At the r²SCAN level, NbCo<sub>2</sub>Sb in Fm-3m shows a R(589 nm) of 53.82 %, a refractive index at 589 nm of 5.559, a k (589 nm) of 2.266, a refractive index at 193 nm of 2.135 and a k (193 nm) of 2.311.

At the r²SCAN level, MoZrCN in P4mm (remark: doubtful: two programs disagree under PBEsol) shows a R(589 nm) of 53.76 % and a k (589 nm) of 3.098.

At the DFT-LDA level, Ti4TaAl5 in P4/mmm shows a R(589 nm) of 51.74 %, a refractive index at 589 nm of 3.092, a k (589 nm) of 2.981, a refractive index at 193 nm of 1.785 and a k (193 nm) of 2.870.

According to r²SCAN, BaCa<sub>2</sub>CuSi<sub>2</sub>O<sub>8</sub> in P-3m1 has a R(589 nm) of 10.26 %, a refractive index at 589 nm of 1.934, a k (589 nm) of 0.112, a refractive index at 193 nm of 2.331 and a k (193 nm) of 0.149.

At the MS1 level, ScPd<sub>2</sub>Cd in Fm-3m shows a R(589 nm) of 42.02 %, a refractive index at 589 nm of 1.603, a k (589 nm) of 2.070, a refractive index at 193 nm of 1.180 and a k (193 nm) of 1.962.

At the DFT-LDA level, TaRu in P4/mmm (+1.5% uniaxial strain along [001]) shows a R(589 nm) of 52.91 %, a refractive index at 589 nm of 4.009, a k (589 nm) of 2.994, a refractive index at 193 nm of 1.328 and a k (193 nm) of 2.962.

At the r²SCAN level, V<sub>5</sub>RhAl<sub>2</sub> in P-4m2 shows a R(589 nm) of 60.90 %, a refractive index at 589 nm of 3.417, a k (589 nm) of 3.930, a refractive index at 193 nm of 1.184 and a k (193 nm) of 2.041.

According to BEEF-vdW, AlTiO3 in Pnma has a R(589 nm) of 12.33 %, a refractive index at 589 nm of 2.067, a k (589 nm) of 0.157, a refractive index at 193 nm of 2.289 and a k (193 nm) of 1.433.

At the G0W0+BSE level, pyrite-type GeN<sub>2</sub> (-2% axial strain in the [111] direction) shows a R(589 nm) of 19.12 % and a refractive index at 589 nm of 2.554.

According to MS-B86bl, PbRhO<sub>3</sub> in P6<sub>3</sub>/mmc (in the unit cell of BaRhO<sub>3</sub>) has a R(589 nm) of 22.64 %, a refractive index at 589 nm of 2.592, a k (589 nm) of 0.707 and a refractive index at 193 nm of 1.425.

At the r²SCAN level, Cd<sub>5</sub>Se<sub>4</sub>Te in I4/mmm (in the unit cell of Sn<sub>5</sub>Se<sub>4</sub>Te) shows a R(589 nm) of 34.64 %, a refractive index at 589 nm of 3.585, a k (589 nm) of 0.958, a refractive index at 193 nm of 1.326 and a k (193 nm) of 1.438.

According to DFT-LDA, Nb<sub>3</sub>Ru in Pm-3n has a R(589 nm) of 69.65 %, a refractive index at 589 nm of 3.848, a k (589 nm) of 5.216, a refractive index at 193 nm of 1.124 and a k (193 nm) of 2.879.

According to GGA-PBEsol, SnGe3S4 in Pmmm has a R(589 nm) of 63.25 %, a refractive index at 589 nm of 5.122, a k (589 nm) of 4.275, a refractive index at 193 nm of 1.063 and a k (193 nm) of 1.805.

According to GGA-PBEsol, HfZrCN in P4mm (remark: doubtful: two programs disagree under PBEsol) has a R(589 nm) of 28.97 % and a k (589 nm) of 1.511.

According to GGA-PBEsol, In<sub>2</sub>B<sub>2</sub>Al<sub>3</sub>As<sub>7</sub> in R3m (ε<sub>biax</sub> = -1% in the (0001) plane) has a R(589 nm) of 36.69 %, a refractive index at 589 nm of 3.957, a k (589 nm) of 0.652, a refractive index at 193 nm of 1.181 and a k (193 nm) of 2.624.

According to r²SCAN, CaCoNiSi<sub>2</sub> in P4<sub>2</sub>/mmc has a R(589 nm) of 47.52 %, a refractive index at 589 nm of 2.211, a k (589 nm) of 2.558, a refractive index at 193 nm of 1.814 and a k (193 nm) of 1.629.

According to GGA-PBEsol, K2BaPtO4 in I-4m2 (-2% biaxial strain in the (001) plane) has a R(589 nm) of 18.80 %, a refractive index at 589 nm of 1.438, a k (589 nm) of 1.068, a refractive index at 193 nm of 2.249 and a k (193 nm) of 0.998.

At the r²SCAN level, IrB<sub>2</sub> in Pmmn (pressure: 20 GPa) shows a R(589 nm) of 56.92 %, a refractive index at 589 nm of 2.534, a k (589 nm) of 3.322, a refractive index at 193 nm of 2.226 and a k (193 nm) of 1.758.

At the GGA-PBEsol level, Zr<sub>4</sub>NiPt<sub>3</sub>Ge<sub>4</sub> in Pm shows a R(589 nm) of 50.14 %, a refractive index at 589 nm of 3.925, a k (589 nm) of 2.689, a refractive index at 193 nm of 1.950 and a k (193 nm) of 2.286.

At the r²SCAN level, HgO in P6<sub>3</sub>mc (remark: doubtful: this method may have relaxed the cell to another structure than the given one) shows a R(589 nm) of 22.27 %, a refractive index at 589 nm of 2.480, a k (589 nm) of 0.807, a refractive index at 193 nm of 1.911 and a k (193 nm) of 0.897. Experimentally, HgO (montroydite, orthorhombic, Pnma) has a refractive index of 2.5 (at 589 nm, single value).

According to HSE06+BSE, GeHfO3 in Pm-3m has a R(589 nm) of 25.17 % and a refractive index at 589 nm of 3.014.

According to SCAN, In<sub>3</sub>PAsSb in Pm (-1.2% axial strain in the [100] direction) has a R(589 nm) of 39.72 %, a refractive index at 589 nm of 3.966, a refractive index at 193 nm of 1.022 and a k (193 nm) of 2.310.

At the r²SCAN level, Pd<sub>5</sub>PbAs in P4/mmm shows a R(589 nm) of 62.98 %, a refractive index at 589 nm of 2.783, a k (589 nm) of 3.970, a refractive index at 193 nm of 1.557 and a k (193 nm) of 1.738.

According to GGA-PBEsol, InGaB<sub>4</sub> in Immm has a R(589 nm) of 86.92 %, a refractive index at 589 nm of 1.066, a k (589 nm) of 5.323, a refractive index at 193 nm of 2.188 and a k (193 nm) of 3.124.